1. CuAu-type InGaAs2, Ag_Ga defect, ordered alloy, ground-state structure in each charge state: DD-r2SCAN (remark: the spin is unsure; not checked against measurements) (0/-1) thermodynamic transition level above the valence band edge 0.18 eV, shift per unit pressure of the (0/-1) defect level measured from the valence band edge, ET − EV 5 meV/GPa, rate of change with pressure of EC − ET for the (0/-1) level 95 meV/GPa
2. an extra Sn atom in organosilicate glass (SiCOH) with one methyl group to each Si, mean over cells' lowest sites: r2SCAN (remark: not checked against measurements; the glass is a bond-switching model) (+2/+1) thermodynamic transition level above the valence band edge 1.60 eV, (+1/0) thermodynamic transition level above the valence band edge 2.40 eV
3. Ge4SeS3 (P-1, no. 2), Pd_i defect, atomically ordered alloy: HSE06 (remark: a lower state may be missing; less sure for a partly filled d or f shell; a charge may not be stable; this method missed its lab check) (+2/+1) thermodynamic transition level above the valence band edge 0.29 eV, (+2/+1) thermodynamic transition level below the conduction band edge 1.35 eV, (+1/0) thermodynamic transition level above the valence band edge 0.36 eV, (+1/0) thermodynamic transition level below the conduction band edge 1.28 eV
4. bromellite (beryllia), Er_Be defect: DD-RSH-CAM (remark: a charge may not be stable; the host's gap may be too wide; this method missed its lab check; 4f levels left out) (-1/-2) thermodynamic transition level above the valence band edge 9.96 eV, (-1/-2) thermodynamic transition level below the conduction band edge 1.70 eV, (-2/-3) thermodynamic transition level above the valence band edge 10.18 eV, (-2/-3) thermodynamic transition level below the conduction band edge 1.48 eV
5. cubic dysprosia, Pd_i defect: G0W0@r2SCAN + r2SCAN relaxation energies (remark: a lower state may be missing; less sure for a partly filled d or f shell; an unsure finite-size correction; the host's gap may be too narrow; not converged with the cell's size; not checked against measurements) (+4/+3) thermodynamic transition level above the valence band edge 0.78 eV
6. θ-aluminum oxide, Vac_Al defect, Al site type: 4 × O at mean 1.77 Å, spin polarization 2 μB at q = +1 and 3 μB at q = 0: HSE06 (remark: the spin is unsure) (+1/0) thermodynamic transition level above the valence band edge 0.86 eV, (+1/0) thermodynamic transition level below the conduction band edge 5.71 eV
7. silicon, As_Si-Si_i associate, net spin moment: 1 μB for charge +2, 0 μB for charge +1, metastable defect configuration for charge +1: r2SCAN (remark: one charge is never the lowest (negative U); it has rearranged away from the named sites; the pair isn't bound at some charges; this method missed its lab check) (+2/+1) thermodynamic transition level above the valence band edge 0.13 eV, (+2/+1) thermodynamic transition level below the conduction band edge 0.64 eV
8. HfSiO4 (I41/amd), Si on Hf's site next to interstitial H, in its lowest form at each charge: DD-r2SCAN (remark: not checked against measurements) (+1/-1) thermodynamic transition level above the valence band edge 4.77 eV, shift per unit pressure of the (+1/-1) defect level measured from the valence band edge, ET − EV 44 meV/GPa, rate of change with pressure of EC − ET for the (+1/-1) level -20 meV/GPa
9. 4H-silicon carbide (P63mc, no. 186), B_C-Vac_Si associate, hexagonal Si site plus cubic (k) C site, M(q = +3) = 0 μ_B, M(q = +2) = 1 μ_B: HISS (remark: it has rearranged away from the named sites; the spin is unsure; may be a broken-symmetry spin state; one charge is never the lowest (negative U); this method missed its lab check) (+3/+2) thermodynamic transition level above the valence band edge 1.10 eV, (+3/+2) thermodynamic transition level below the conduction band edge 2.58 eV
10. Rh atom dissolved interstitially in amorphous GeSe2, lowest-energy site per supercell, averaged over supercells: HSE06 on r2SCAN geometries (remark: not checked against measurements; a learned potential made the glass; the guest binds to a flaw of the glass in some cells; a charge between them is left out, as it didn't stay on the guest; inside a band) (+3/+1) thermodynamic transition level above the valence band edge -0.59 eV
11. normal spinel magnesium aluminum oxide, Ta_i defect: r2SCAN with HSE06 band edges (remark: a lower state may be missing; spin-orbit coupling matters here, and is left out; less sure for a partly filled d or f shell; an unsure finite-size correction; the host's gap may be too narrow) (+5/+4) thermodynamic transition level above the valence band edge 2.69 eV, (+5/+4) thermodynamic transition level below the conduction band edge 4.49 eV, (+4/+3) thermodynamic transition level above the valence band edge 3.65 eV, (+4/+3) thermodynamic transition level below the conduction band edge 3.53 eV, (+3/+2) thermodynamic transition level above the valence band edge 4.88 eV, (+3/+2) thermodynamic transition level below the conduction band edge 2.30 eV
12. Ge4Se3S (P-1, no. 2), W_i defect, atomically ordered alloy: DD-RSH-CAM (remark: a lower state may be missing; spin-orbit coupling matters here, and is left out; less sure for a partly filled d or f shell; a charge may not be stable; this method missed its lab check) (+1/0) thermodynamic transition level above the valence band edge 0.68 eV, (+1/0) thermodynamic transition level below the conduction band edge 0.73 eV, (-2/-3) thermodynamic transition level above the valence band edge 1.41 eV, (-2/-3) thermodynamic transition level below the conduction band edge 0.00 eV
13. tetragonal STO, Pt_Ti defect, net spin moment: 0 μB for charge 0, 1 μB for charge -1: r2SCAN (remark: one charge would lose its carrier to a band; depends on the cell's size; may include a distortion of the host itself; this method missed its lab check) (0/-1) thermodynamic transition level above the valence band edge 2.67 eV, (0/-1) thermodynamic transition level below the conduction band edge -0.37 eV
14. α-Ga2O3 (R-3c), interstitial Pd: r2SCAN with HSE06 band edges (remark: a lower state may be missing; less sure for a partly filled d or f shell; a charge may not be stable; the host's gap may be too narrow) (+2/+1) thermodynamic transition level above the valence band edge 3.38 eV, (+2/+1) thermodynamic transition level below the conduction band edge 1.26 eV, (+1/0) thermodynamic transition level above the valence band edge 3.52 eV, (+1/0) thermodynamic transition level below the conduction band edge 1.11 eV
15. PZT 50/50 (R3m, no. 160), Rh_Ti defect: G0W0@r2SCAN + r2SCAN relaxation energies (remark: less sure for a partly filled d or f shell; the host's gap is unsure; not converged with the cell's size; not checked against measurements) (0/-1) thermodynamic transition level above the valence band edge 1.33 eV
16. wurtzite ZnO (P63mc), F on O's site next to a vacancy of Zn, net spin 1 μB at charge 0 and 0 μB at charge -1: HSE06 (0/-1) thermodynamic transition level above the valence band edge 0.77 eV, (0/-1) thermodynamic transition level below the conduction band edge 1.78 eV